| compound | symmetry | system | functional | remark | formation energy per atom [eV/atom] | measured |
|---|---|---|---|---|---|---|
| IrNbTa$_2$ | Fm$\bar{3}$m | - | DFT-r2SCAN | - | -0.45 | - |
| ScTlCaN$_2$ | R3m | - | PET-OMAD-S (machine-learned potential) | - | -0.91 | - |
| Sc$_3$BiSe$_2$Te$_4$ | Pm | - | SevenNet-0 (machine-learned potential) | - | -1.09 | - |
| Ti$_2$Se$_2$STe | P3m1 | - | MACE-MPA-0 (machine-learned potential) | doubtful: it includes the strain energy of another functional's geometry | -0.93 | - |
| Hf$_2$Te$_3$S$_3$ | Pm | isolated sheet, 1-layer | PBE+D3(BJ) | - | -0.88 | - |
| In2GaAsSb2 | P3m1 | - | DFT-PBEsol | - | -0.10 | - |
| pyrite-type palladium disulfide | - | - | MACE-MPA-0 (machine-learned potential) | - | -0.20 | PdS2 (Pbca): formation enthalpy = -81.2 kJ/mol (298 K) |
| GaTlCs$_2$Cl$_3$F$_3$ | R3m | - | DFT-PBE | - | -1.75 | - |